Calculated properties

formula, space group, case, theory, result
L21 ScNi2Ga (110) surface, -, t_film = 10.5 Å, r2SCAN meta-GGA, surface formation energy 1.50 J m⁻²
NiSi2, Fm-3m, "Re substituting for Ni, 1 in 8", HSE06 hybrid DFT, DOS within ~0.4 eV of E_F 0.195 states/eV per atom
RbKCd2As2, P4mm, -, r2SCAN meta-GGA, calculated max. energy gap near E_F 0.589 eV; calculated E_LUMO − E_HOMO 0.589 eV
Pt2NiCuAl6, No. 156, -, HSE03, DOS within ~0.2 eV of E_F 0.173 states/eV per atom
CaAu2Zn5, No. 71, -, r2SCAN meta-GGA, cell volume per atom 18.1 Å³ per atom
Rh2Ga5, No. 2, "neutral Rh antisite on the Ga site (RhGa) (12-fold site), 28-atom supercell, Ga-rich conditions", r2SCAN meta-GGA, E_form 2.06 eV
TaWMo3N5, No. 156, -, optB86b-vdW, DOS within ~0.4 eV of E_F 0.509 states/eV per atom
ScNiGa4, No. 11, "substitutional In impurity at the Ga site (InGa) (2-fold site), 1 out of 16", optB88-vdW, DOS within ~0.4 eV of E_F 0.329 states/eV per atom
PtNi2, -, "(001) film, about 11 Å thick, with Co for the outermost Ni", PBEsol+DMFT, largest persistent d-electron local moment in the paramagnet 1.787 μB; largest instantaneous d-shell moment m_inst 1.960 μB
HfTi5NbN7, No. 44, -, r2SCAN meta-GGA, DOS within ~0.4 eV of E_F 0.413 states/eV per atom
MnFeSn4, No. 97, -, HISS, DOS within ~0.2 eV of E_F 0.350 states/eV per atom; spin polarisation near the Fermi level -15.98 %; max. atomic spin moment m_s 3.849 μB
Ba2Cu3O5 (010) surface, No. 71, t_film = 7.9 Å, r²SCAN+rVV10, surface formation energy 1.04 J m⁻²